DFT results

Q: What does DFT (r2SCAN) give for Zn4MgSc2Y [R-3m, rhombohedral]?
A: The free-carrier plasma frequency is 3.71 eV, the Fermi velocity vF (rms) is 3.98 ×10⁵ m/s, the figure of merit ρ0λ is 15.3 ×10⁻¹⁶ Ω m², the lowest free-carrier plasma energy is 3.51 eV, the largest principal plasma frequency is 4.08 eV and the ρλ product along the best axis is 12.5 ×10⁻¹⁶ Ω m².

Task: estimate the r²SCAN+rVV10 result for LaPoI [Pmmn, orthorhombic].
Answer: DOS effective mass m*_DOS (holes) 1.7 m0, Nv at 300 K 5.5e+19 cm⁻³ and valence-band separation Ev1 − Ev2 0.01 eV

Q: What does r²SCAN+rVV10 give for LuKPo2 [P6_3/mmc, hexagonal]?
A: The calculated band gap Eg is 1.42 eV.

Task: estimate the r²SCAN+rVV10 result for CsPaI6 [R-3m].
Answer: mh* (ab plane) 0.71 m0 and hole eff. mass (c direction) 1.8 m0

Q: What does r²SCAN+rVV10 give for La5PSe4 [I4/mmm, tetragonal]?
A: The number of 5d electrons per lanthanum atom in filled states is 2.1, the number of 4f electrons per lanthanum atom in filled states is 0.2, the DOS-weighted average of E − EF over occupied La 4f states is -2.31 eV, the number of 3p electrons per phosphorus atom in filled states is 3.8, the DOS-weighted average of E − EF over occupied P 3p states is -2.66 eV and the number of 4p electrons per selenium atom in filled states is 4.4.

Q: What does DFT (r2SCAN) give for ZrMgLa2O [P4/mmm, tetragonal]?
A: The La 5d partial density of states at the Fermi level per eV per La atom is 1.01, the La 4f partial density of states at the Fermi level per eV per La atom is 0.12, the Zr 4d partial density of states at the Fermi level per eV per Zr atom is 0.85 and the O 2p partial density of states at the Fermi level per eV per O atom is 0.024.

Task: estimate the hybrid DFT (HSE06) result for ScPt2Ba3O9 [P-3m1, trigonal].
Answer: calculated band gap Eg 0.00 eV

Task: estimate the hybrid DFT (HSE06) result for GaNi2YSr2O7 [Ima2, orthorhombic].
Answer: magnitude of the largest Ni magnetic moment within atomic spheres 1.63 Bohr magnetons